Within ωB97X-D3(BJ), gaseous GeHI⁻ (doublet, anion of: iodogermylene) is found to have a r(Ge-H) of 1.607 angstrom, a r(Ge-I) of 2.689 angstrom and a ∠H–Ge–I of 92 degrees. Osmium at the gallium position in hexagonal gallium mononitride (spin-polarized, total moment 1 μB at charge state +2 and 0 μB at charge state +1) was studied in DD-r2SCAN, where its configuration coordinate displacement ΔQ for the +2/+1 transition equals 1.36 amu^½ Å and its maximum atomic displacement between charge states +2 and +1 equals 0.07 angstrom. Within optB88-vdW//rev-vdW-DF2, CH2CHCH* + O* -> CHCHCH* + OH* on Mo (110) (remark: not checked against measurements) is found to have a reaction energy for separately adsorbed reactants and products of 0.74 eV. Within rev-vdW-DF2, the reaction C2H6* → C2H5* + H* on Ru(10-11) is found to have a breaking C-H bond distance at the TS of 1.54 angstrom, a magnitude of the TS imaginary frequency with the slab atoms held fixed of 909 cm-1, a net atomic Bader charges summed over the adsorbate in the transition state of -0.12 e and a ZPE(TS) − ZPE(reactant state) of -0.14 eV. Within PBE0-D3(BJ)//ωB97X-D3(BJ) (ωB97X-V for some structures), the gas-phase ligand exchange MoOCl4 + Zn(C2H5)2 → MoO(C2H5)Cl3 + Zn(C2H5)Cl (remark: not checked against measurements) is found to have a singlet TS enthalpy relative to isolated reactants (T = 298 K) of -24.9 kJ mol⁻¹. S substituting for Si at the coincidence interface of B20 CoSi(001) with Ta-terminated WC-type TaN(0001) (most stable site, one solute atom per 1.54 nm², matched at 8:21 surface cells, rotated by 0°, TaN strained by -0.5% and -1.5%) was studied in r2SCAN meta-GGA (remark: an idealized interface, with no sites tried inside the TaN; the host has moments that may be an artifact; the interface was relaxed in a higher electronic state), where its d_min(S-Co) at the S solute equals 2.13 angstrom, its d_min(S-Ta) at the S solute equals 2.34 angstrom, its d_min(S-Si) at the S solute equals 2.53 angstrom, its Bader charge of solute S equals -0.86 e and its Voronoi volume of the S solute equals 11.2 Å³. Within r2SCAN+rVV10, the reaction In* + F* + Sn(acac)2(g) → In(acac)* + SnF(acac)(g) at a top In atom (originally bonded to 3 O and 3 F) on surface-fluorinated bixbyite In2O3(111) (F coverage: 3.4 atoms/nm²) (surface unit cell of 1.78 nm²) (remark: not checked against measurements; a state may be metastable) is found to have a ligand-uptake reaction energy of -0.55 eV. gaseous WCl2(NH2)⁻ (anion of: amidodichlorotungsten) was studied in ωB97M-V//ωB97X-D3(BJ) (remark: a ground state's spin is unsure), where its ground-state multiplicity equals 3. amorphous Ni55W45 (without spin) was studied in r2SCAN meta-GGA (remark: not checked against measurements; a learned potential made the glass; rough, from one cell), where its bulk modulus equals 280 GPa. Within r2SCAN meta-GGA, an O atom (bonded to 1 In and 3 Zn; 2.88 Å from the defect) at an O vacancy holding one H (charge -1; as H on metal; the missing O was bonded to 1 Ga and 2 Zn; nearest metals Zn at 1.9 Å, Ga at 2.0 Å, Zn at 2.1 Å, Ga at 2.6 Å and Zn at 2.9 Å) in non-crystalline InGaZnO4 (remark: such values missed their lab check; a learned potential made the glass; metals trap two of the electrons, and in HSE06 such forms are almost never as stable as charge +1; includes a lasting rearrangement of the glass) is found to have a ¹⁷O quadrupole coupling C_Q (eQV_zz/h) of -2.15 MHz and a quadrupolar asymmetry parameter ηQ of 0.87. The band of the Al-O stretch of OH bonded to two Al (one mode per cell) at the reacting site after the step O-H* + MoF6 → O-MoF5* + HF on hydroxyl-covered (0001) face of alpha-Al2O3 with 15.3 bridged OH groups/nm² (1.4 nm² supercell) was studied in rev-vdW-DF2 (remark: not checked against measurements; the product may have lower forms; less sure, as it couples to atoms that were held), where its IR intensity per cell with the field normal to the surface equals 1.9 km/mol. Within optB88-vdW//rev-vdW-DF2, CH2C(CH)C(CH2)CH2 adsorbed on Al-terminated RuAl(100) (remark: the same calculation in rev-vdW-DF2 missed its lab check) is found to have a formation energy relative to CH4(g) and H2(g) of 5.67 eV. gaseous SrF (name: strontium monofluoride) was studied in ωB97M-V//ωB97X-D3(BJ), where its ΔE for cation relaxation from the neutral equilibrium structure equals -0.08 eV and its anion energy change on optimisation from the neutral molecule's geometry equals -0.01 eV. Within TASK, an a-HfO2/a-In2O3 heterojunction (interface index 2) (remark: one small model of the interface; the same calculation in HSE06 missed its lab check) is found to have a VBO, E_VBM(a-In2O3) − E_VBM(a-HfO2) of 0.00 eV and a conduction band offset, EC(a-HfO2) − EC(a-In2O3) of 3.30 eV. Ag_5 on TiN(111) whose next N layer is fully replaced by F (most stable of the structures adsorbed flat) was studied in r2SCAN+rVV10 (remark: an idealized termination), where its shortest Ag-Ag internuclear distance in the cluster equals 2.66 angstrom, its nearest-neighbour distance to surface F equals 2.85 angstrom, its Bader charge transfer from the cluster to the support (positive when the cluster loses electrons) equals 0.31 e, its μ_spin(cluster), Hirshfeld equals 0.7 μB and its adhesion energy of the cluster to the support, without cluster relaxation energy (positive = attractive) equals 0.84 eV. Within HISS, V_O near the a-SiO2/a-InGaZnO4 interface, model 2 (1.2 Å into the amorphous InGaZnO4 from interface 1, total charge 0, reaction: the O vacancy + H2 → 2 H on its cations) (remark: one path at one site in one model; an end point may not be fully relaxed; not checked against measurements) is found to have an activation barrier in the forward direction of 1.21 eV. A surface Ir atom (bonded to 9 Ir, and to C and Co of the adsorbate; level with the adsorbate-free surface's top heavy atom) beside intact adsorbed CoCp(CO)2 on clean Ir(111) (surface coverage 0.98 nm⁻²) was studied in r2SCAN on r2SCAN+rVV10 geometries (remark: partly dissociated, with a bond stretched by over 18%; at best metastable, as a reacted form is lower), where its Bader charge on Ir in the ground state equals -0.04 e and its QTAIM charge of Ir in the presence of the core hole, including the hole's charge equals -0.20 e. Within r2SCAN meta-GGA, a Zn atom (bonded to 4 O at 1.87 to 2.09 Å) in amorphous gallium zinc oxide with an atomic Ga:Zn ratio of 1:2 (pristine structure from quench run 1) (remark: such values missed their lab check; a learned potential made the glass) is found to have a ⁶⁷Zn quadrupolar coupling constant C_Q of -24.7 MHz and a quadrupolar asymmetry parameter ηQ of 0.57. the reaction of aqueous OH⁻ with SiH(SiH3)2-Br (a cluster model of Si after halogen etching) that breaks the Si-Br bond (microsolvated by 3 additional H2O, c(etchant) = 1 mol/L, direct path without an adduct) was studied in ωB97M-V/SMD//B3LYP-D4 (remark: this method missed its lab check), where its ΔG of the reactant complex vs. separated reactants (25 °C) equals 30.0 kJ mol⁻¹ and its relative Gibbs energy of the post-reaction complex (25 °C, separated reactants as zero) equals -95.0 kJ mol⁻¹. Within optB88-vdW//r2SCAN+rVV10, the reaction APTES → SiC9H23NO3* (in which the surface's N-Si bond parts; APTES = (3-aminopropyl)triethoxysilane) on a-Si3N4 with 4.3 NH2/nm² and 4.3 NH/nm² (1.16 nm² surface unit cell) (remark: r2SCAN+rVV10 missed its lab check on barriers; its edge-sharing tetrahedra may be unusually reactive; one patch of a glass that a learned potential made; the slab has a lower form) is found to have a TS energy relative to separated reactants of -0.02 eV. Within DFT (PBEsol), polar orthorhombic (Pca21) Hf0.5Zr0.5O2 with Ge on 6.25% of the cation sites ((111) film at +1% biaxial strain, one quasi-random Hf15Zr15Ge2O64 cell, uniform polarization reversal with the polar and spacer layers swapping roles) (remark: the same calculation in r2SCAN+rVV10 missed its lab check; another path to the same state is lower; real films switch at far lower fields) is found to have a homogeneous-switching coercive field from the path's steepest slope, forward of 9.5 MV/cm and an intrinsic coercive field from max. dE/dP along the path, backward switching of 10.1 MV/cm. Within DFT (PBEsol), Y3Pd4 [R-3, #148] (r2SCAN lattice parameters and atomic positions) is found to have an average Fermi velocity of 4.25 ×10⁵ m/s. Within r2SCAN+rVV10 on rescaled rev-vdW-DF2 geometries, substitutional I at the W site 5.1 Å below the Si-terminated (112) surface of tetragonal WSi2 (remark: the same calculation in rev-vdW-DF2 missed its lab check on pure metals; metastable, as a structure with a displaced host atom lies lower) is found to have an E_sub (I from HI(g) − ½H2(g), W to W(s)) of 8.16 eV. an unsupported (011) nanosheet comprising 8 cationic layers of m-HfO2 (P21/c) (biaxially strained by +3%, no adsorbates) was studied in HSE06 on r2SCAN+rVV10 geometries (remark: not checked against measurements; the k-mesh can miss a band edge), where its average bulk-based EA of the two surfaces equals 1.31 eV.